Calculated properties

At the LAK on r2SCAN geometries level, an O atom (bonded to 3 Ga; 2.77 Å from the defect) at an O vacancy (charge 0; the missing O was bonded to 2 Ga and 2 Zn; nearest metals Ga at 1.5 Å, Zn at 1.8 Å, Zn at 1.9 Å, Ga at 2.4 Å and Zn at 3.5 Å) in amorphous InGaZnO4 (cooled at 3 K/ps) (remark: such values missed their lab check; a learned potential made the glass) shows a quadrupole coupling C_Q of ¹⁷O of 5.93 MHz.